Calculated properties

compound  symmetry  system  method  me* [mₑ]
SbAs7O12  P1  -  TASK  1.22
C2H6Hg2O6S2  C2/c  at 3 GPa  DFT (LDA)  0.60
monoclinic PbZrSi2O7  C2  -  DFT-HSE06  1.08
HfSn3O8  P2  at 12 GPa  DFT-r2SCAN  0.32